Computed values

rev-vdW-DF2 with HSE06 band edges gives the point defect Mg_i in zinc blende boron nitride (atoms exchanged with reservoirs of the pure elements) (remark: a lower state may be missing; not checked against measurements) a formation energy (E_F = E_g/2) of 13.40 eV and a most stable charge state with the Fermi level at midgap of 2 e.
HSE06 (relaxed in HSE06) predicts that O-vacancy defect in low-density a-InGaZnO4 (5.24 g cm⁻³) (E_F at CBM, ½O2 as reference state, 168-atom structure no. 8) (remark: a learned potential made the glass; not checked against measurements; corrected for the glass's own relaxation) has a formation energy of the energetically most favourable site, charge 0 of 2.56 eV.
DFT-r2SCAN predicts that La on Ge's site in zinc-blende GeSi (F-43m) (ordered model, charge -1, La relaxed off the site, like an interstitial beside a vacancy) has a distance of the lanthanum atom from its nominal lattice position of 1.08 Å.
ωB97X-D3(BJ) predicts that gaseous HfCl3(OAc)⁻ (doublet, anion of: (acetato)trichlorohafnium) has a Hf Hirshfeld charge of 0.39 e, a Hirshfeld charge on each Cl atom of -0.34 e, a Hirshfeld charge on the acetato ligand of -0.36 e, a spin population (Hirshfeld) of the hafnium atom of 0.89, a minimum Hirshfeld atomic spin population ρ_s(Cl) of 0.01 and a most positive spin population of an individual chlorine atom from Hirshfeld analysis of 0.02.
transition-state theory on r2SCAN+rVV10 with PBEsol's prefactor predicts that a lone Co adatom on the Al-alloyed Ru(0001) surface, with Al in 25% of top-layer sites (remark: not checked against measurements; the slab's magnetism may be an artefact; the added element's arrangement is assumed) has a rate constant k_hop(25 °C) per path, easiest direction of 23000 s⁻¹, a rate constant k_hop(100 °C) per path, easiest direction of 1e+06 s⁻¹, a rate constant k_hop(250 °C) per path, easiest direction of 7.5e+07 s⁻¹ and a rate constant k_hop(400 °C) per path, easiest direction of 8.2e+08 s⁻¹.
r2SCAN + T-matrix gives Hf on Mg's site in MgO (Fm-3m) (charge +2) (remark: not checked against measurements; the defect's scattering is probably a little low; a weak resonance can come from the cell's size) a ν_res for phonon scattering of 3.8 THz.
DFT-PBEsol gives anatase TiO2 with 4 interstitial H and 1 Ti vacancy in 16 formula units (lowest-energy arrangement identified, zero stress, space group P-4, ideal anatase setting with a ≤ b, monodomain, clamped (constant-strain) response at 0 K) (remark: the same calculation in r2SCAN+rVV10 missed its lab check) a ⟨ε_s⟩ of 52.3, a static relative permittivity along the a axis of 65.6, a static dielectric constant along b of 65.6 and an ε_c(0) of 25.8.
r2SCAN+rVV10 gives the etch step (*N)2(*NH)GeF + H2O(g) → (*N)2GeF(OH)···*NH2 (H2O adding across the Ge-N back bond (to *NH); Ge in place of the reacting Si atom) on β-Si3N4(0001) with 6.0 NH2 and 6.0 NH per nm² (1.50 nm² cell) (remark: charges from the smooth valence density) a net atomic charge of the reacting Ge in the TS from Bader analysis of 2.31 e, a net atomic charge of the reacting N in the TS from Bader analysis of -1.77 e, a net atomic charge of the reacting O in the TS from Bader analysis of -1.29 e and a net atomic charge of the reacting H in the TS from Bader analysis of 0.57 e.
rev-vdW-DF2 predicts that an adlayer of acac on Mo(321) (1.67 nm² cell, acac: acetylacetonate) has an eΦ at an adsorbate coverage of 2.4 per nm² of 3.15 eV, a q_Bader per adsorbate (average, 2.4 nm⁻²) of -1.34 e, an eΦ at an adsorbate coverage of 3.0 per nm² of 3.11 eV, a q_Bader per adsorbate (average, 3.0 nm⁻²) of -1.40 e, an eΦ at an adsorbate coverage of 3.6 per nm² of 2.48 eV and a q_Bader per adsorbate (average, 3.6 nm⁻²) of -1.39 e.
HSE06 on r2SCAN geometries gives a Ga atom (bonded to 4 O; to 5 O without the defect; 2.35 Å from the defect) at interstitial H (charge +1; as a hydroxyl; nearest metals Ga at 2.3 Å, Ga at 2.3 Å, Ga at 2.5 Å, Ga at 2.9 Å and In at 3.2 Å) in amorphous indium gallium oxide with an atomic In:Ga ratio of 1:1 (remark: such values missed their lab check; a learned potential made the glass) a ⁷¹Ga quadrupole coupling constant (C_Q) of -14.2 MHz.
ωB97M-V//ωB97X-D3(BJ) predicts that the electron-attachment-induced cleavage of vapor-phase PHF2 into neutral PHF and the atomic fluorine anion (remark: not checked against measurements) has a thermodynamic threshold (T = 0 K) of 1.91 eV.
DFT-HSE06 gives F occupying the oxygen site in amorphous 1:3:6 In-Ga-Zn oxide (O site originally coordinated by Ga (1.83 Å) and three Zn (1.94, 1.94, 2.40 Å), E_F at the CBM, referenced to ½F2 and ½O2) (remark: a learned potential made the glass; not checked against measurements; one site in one model) an energy of formation for charge state +1 of -0.49 eV and an energy of formation for charge state -1 of 0.78 eV.
PBE0-D3(BJ)//ωB97X-D3(BJ) predicts that the gas-phase dissociative ionization e⁻ + IrO2Cl2 → IrOCl2 + O⁺ + 2 e⁻ (remark: not checked against measurements) has a thermodynamic threshold (T = 0 K) of 16.93 eV.
rev-vdW-DF2 predicts that an isolated Ru adatom on graphene (remark: the same calculation in r2SCAN+rVV10 missed its lab check on metal adatoms) has an energy change on adsorbing an isolated atom on the surface (negative if bound) of -1.831 eV.
scalar-relativistic MP2 gives an isolated pair of neutral Te and Bi atoms (lowest electronic state found, head-on collision, by centre-of-mass energy) (remark: not checked against measurements; lacks spin-orbit coupling, which matters here) a distance of closest approach r_0 at E = 1 eV of 2.114 Å, a distance of closest approach r_0 at E = 3 eV of 2.028 Å, a distance of closest approach r_0 at E = 10 eV of 1.849 Å, a distance of closest approach r_0 at E = 30 eV of 1.612 Å and a distance of closest approach r_0 at E = 100 eV of 1.316 Å.
r2SCAN+rVV10 predicts that rock salt AlN with Zn on 8.33% of the cation sites and V on 4.17% of the cation sites (stress-free, one quasi-random Al42Zn4V2N48 cell) has an average Bader charge of Al of 2.54 e, an average Bader charge of V of 2.06 e, an average Bader charge of Zn of 1.22 e and an average Bader charge of N of -2.41 e.